{"formula": "GeS2 (germanium disulfide)", "sg": "P42/nmc, #137", "case": "electrons as charge carriers", "xc": "HSE06 + spin-orbit coupling", "maximum S²σ/τ at 300 K for abs(S) ≥ 100 μV/K [×10¹⁰ W/(m K² s)]": 2.0, "maximum S²σ/τ at 600 K for abs(S) ≥ 100 μV/K [×10¹⁰ W/(m K² s)]": 58}
{"formula": "half-Heusler VCoSn", "sg": "F-43m, #216", "xc": "r2SCAN + spin-orbit coupling", "remark": "The undoped crystal's own electrons and holes change the coefficient by 10 μV/K or more up to 10¹⁸ per cm³ at 600 K and up to 10¹⁹ at 900 K, and the second set's often at heavier doping and lower temperature too. Those values hang on the gap, and on giving electrons and holes the same relaxation time", "S (undoped, τ ∝ 1/DOS, 600 K) [μV/K]": -671, "S (undoped, τ ∝ 1/DOS, 900 K) [μV/K]": -417}